{"formula": "Na2SnZrSe3S", "sg": "Pm", "xc": "rSCAN", "remark": "doubtful: it includes the strain energy of another functional's geometry", "E_mix (ref. Na2SnZrSe4 and Na2SnZrS4, both P2/m) [meV atom⁻¹]": 2.090}